Formula & System & Functional & Remark & Fermi contact term a_iso for ⁶⁷Zn [MHz] & ⁶⁷Zn HFC tensor principal value of least magnitude [MHz] & Zinc-67 principal hyperfine parameter A of intermediate magnitude [MHz] & ⁶⁷Zn HFC tensor principal value of greatest magnitude [MHz] \\
\hline
amorphous In-Ga-Zn oxide (In:Ga:Zn = 1:4:1) & Zn atom (neighbours O at 1.95, 1.99 and 2.07 Å; nearest metal Ga at 2.84 Å; 1.66 Å from the defect) at an O vacancy (charge +1; the missing O was bonded to 2 Ga and 1 Zn; nearest metals Ga at 1.7 Å, Zn at 1.7 Å, Ga at 2.9 Å, Ga at 3.1 Å and Ga at 3.3 Å) & HSE06 on r²SCAN geometries & not checked against measurements; a learned potential made the glass; the isotropic part lacks core polarization; this form is never the stable one in HSE06 & 95.0 & 88.0 & 93.0 & 106 \\
amorphous 1:3:6 indium-gallium-zinc oxide & Zn atom (neighbours O at 1.95, 1.97, 2.08 and 2.11 Å; nearest metal Zn at 2.77 Å; 2.52 Å from the defect) at an O vacancy holding one H (charge 0; as H on metal; the missing O was bonded to 1 Ga and 3 Zn; nearest metals Zn at 1.5 Å, Ga at 2.0 Å, Zn at 2.5 Å, Ga at 3.1 Å and Zn at 3.1 Å) & HSE06 on r²SCAN geometries & not checked against measurements; a learned potential made the glass; the isotropic part lacks core polarization; this form is never the stable one in HSE06 & 9.0 & 7.8 & 8.0 & 11.1 \\
amorphous gallium zinc oxide with an atomic Ga:Zn ratio of 2:1 & Zn atom (neighbours O at 1.92, 1.96, 2.05 and 2.08 Å; nearest metal Ga at 2.82 Å; 5.16 Å from the defect) at an O vacancy (charge +1; the missing O was bonded to 2 Ga and 1 Zn; nearest metals Ga at 1.9 Å, Zn at 2.2 Å, Ga at 2.7 Å, Ga at 3.1 Å and Ga at 3.3 Å) & LAK on r²SCAN geometries & not checked against measurements; a learned potential made the glass; the isotropic part lacks core polarization; this form is never the stable one in HSE06 & 14.5 & 13.6 & 13.9 & 15.9 \\
amorphous indium zinc oxide with an atomic In:Zn ratio of 1:5 & Zn atom (neighbours O at 1.95, 2.01, 2.04 and 2.05 Å; nearest metal Zn at 2.78 Å; 2.26 Å from the defect) at an O vacancy with one H 2.7 Å away (charge 0; as H on metal; the missing O was bonded to 1 In and 2 Zn; the metals nearest to the vacant site are In at 1.7 Å, Zn at 2.2 Å, Zn at 2.5 Å, Zn at 2.6 Å and Zn at 3.1 Å) & LAK on r²SCAN geometries & not checked against measurements; a learned potential made the glass; the isotropic part lacks core polarization; this form is never the stable one in HSE06 & -4.1 & -3.9 & -4.0 & -4.5 \\
amorphous 5:1:3 indium-gallium-zinc oxide & Zn atom (neighbours O at 1.91, 1.98, 1.99 and 2.32 Å; nearest metal Ga at 2.91 Å; 4.74 Å from the defect) at an O vacancy with one H 2.4 Å away (charge 0; as H on metal; the missing O was bonded to 2 In, 1 Ga and 1 Zn; the metals nearest to the vacant site are In at 2.0 Å, In at 2.0 Å, In at 2.6 Å, In at 3.3 Å and Ga at 3.5 Å) & HSE06 on r²SCAN geometries & not checked against measurements; a learned potential made the glass; the structure isn't a minimum in HSE06; it may ionize in a larger cell; the isotropic part lacks core polarization; this form is never the stable one in HSE06 & 37.7 & 37.1 & 37.1 & 39.0 \\
glassy InGaZnO4 & Zn atom (neighbours O at 1.97, 2.01, 2.16 and 2.18 Å; nearest metal Ga at 2.68 Å; 1.9 Å from the defect) at an O vacancy holding one H (charge 0; as H on metal; the missing O was bonded to 1 In, 1 Ga and 1 Zn; nearest metals Ga at 1.9 Å, Zn at 1.9 Å, In at 2.5 Å, Ga at 2.6 Å and In at 2.9 Å) & LAK on r²SCAN geometries & not checked against measurements; a learned potential made the glass; it may ionize in a larger cell; the isotropic part lacks core polarization; this form is never the stable one in HSE06 & 117 & 107 & 109 & 134 \\
amorphous gallium zinc oxide with an atomic Ga:Zn ratio of 1:5 & Zn atom (neighbours O at 1.96, 2.00 and 2.09 Å; nearest metal Zn at 2.75 Å; 2.11 Å from the defect) with the most spin in its sphere at an O vacancy holding one H (charge 0; as H on metal; the missing O was bonded to 4 Zn; nearest metals Zn at 2.0 Å, Zn at 2.0 Å, Zn at 2.1 Å, Zn at 2.3 Å and Zn at 3.5 Å) & LAK on r²SCAN geometries & not checked against measurements; a learned potential made the glass; it may ionize in a larger cell; the isotropic part lacks core polarization; this form is never the stable one in HSE06 & 335 & 322 & 326 & 356 \\